First-principles data

half-Heusler LiInGe(211) (#216)
functional: r2SCAN+rVV10
surface energy: 0.95 J m⁻²

Ag2MgSiTe4 (I-4), (110) surface
functional: r2SCAN+rVV10
surface energy: 0.52 J m⁻²

Ag1 Na2 P1(110) (#63)
functional: r2SCAN+rVV10
surface energy: 0.56 J m⁻²

Hf3 Sn1(120) (#86)
functional: r2SCAN+rVV10
surface energy: 1.86 J m⁻²

CdBeSe2 (P-4m2), (111) surface
functional: r2SCAN+rVV10
surface energy: 0.63 J m⁻²

TlB15As8P8 (C2), (10-1) surface
functional: r2SCAN meta-GGA
surface energy: 1.36 J m⁻²

Ba7Sn(BO3)6 (R-3), (11-20) surface
functional: r2SCAN meta-GGA
surface energy: 0.76 J m⁻²

Ga3 N20 O56 W1(1$\bar{1}$0) (#1)
functional: r2SCAN+rVV10
remark: perhaps lowered by a distortion
surface energy: 0.21 J m⁻²

antiperovskite Co$_3$GaN(100)
functional: r2SCAN meta-GGA
surface energy: 1.47 J m⁻²

Co7 In1 N2(100) (#225)
functional: r2SCAN meta-GGA
surface energy: 1.48 J m⁻²

Ca2 Mn1 O7 Si2(111) (#113)
functional: r2SCAN meta-GGA
surface energy: 1.03 J m⁻²

Bi2 Ca3 O1(110) (#55)
functional: r2SCAN meta-GGA
surface energy: 0.63 J m⁻²